First-principles data

| crystal | space group | system | theory | result |
|---|---|---|---|---|
| Mg2Y3 | P4/mmm | at 1.5 GPa | revTPSS | R(589 nm) 55.81 %; refractive index at a wavelength of 589 nm 2.715; k at 589 nm 3.282; k at 193 nm 2.121 |
| tin monosulfide | No. 11 | biaxially strained by -1.5% in the (010) plane | PET-MAD-S 1.6 (machine-learned potential) | total energy per atom referenced to zero strain 1.575 meV per atom; mean in-plane stress σ∥ (positive = tensile) -0.716 GPa |